BaGeTe2 (space group R-3m) | r2SCAN meta-GGA | ΔE_f -0.9 eV/atom
LiMgSb (space group P63mc) | r2SCAN meta-GGA | ΔE_f -0.6 eV/atom